{"formula": "Si(100)-(2×1), with one H on each dimer atom versus amorphous SiO2 with 4.1 OH per nm²", "case": "initial uptake of HfCl4 after the inhibitor butylphosphonic acid (100 Pa; a layer with a one-molecule gap in each cell wherever it stays), precursor at 10 Pa", "xc": "transition-state theory on r2SCAN+rVV10 (no better than guessing on published processes)", "remark": "this method missed its lab check on sticking probabilities; first steps on ideal surfaces, not a film's selectivity; one patch of a glass that a learned potential made; the limits are for a further step that takes 1 s or no time; the slab has a lower form; this approach missed its lab check on selectivity; uptake on SiO2 may be too high", "log10 relative uptake rate (H-terminated Si vs. SiO2, 150 °C, lower limit)": -20.1, "log10 relative uptake rate (H-terminated Si vs. SiO2, 250 °C, lower limit)": -17.1, "log10 relative uptake rate (H-terminated Si vs. SiO2, 350 °C, lower limit)": -15.0, "upper bound on log10 of the ratio of the uptake rate on H-terminated Si to that on SiO2 at 150 °C": -13.7, "upper bound on log10 of the ratio of the uptake rate on H-terminated Si to that on SiO2 at 250 °C": -11.9, "upper bound on log10 of the ratio of the uptake rate on H-terminated Si to that on SiO2 at 350 °C": -10.7}